Ruddlesden-Popper Ba$_{2}$ZrO$_{4}$ [I4/mmm, #139] by DD-r²SCANH with spin-orbit coupling -> calculated band gap 5.7 eV
Ag1 As3 Hg2 O12 Sr2(001) slab [I4$_{1}$/acd, #142] by r²SCAN (remark: may be polar) -> surface energy 0.8 J/m²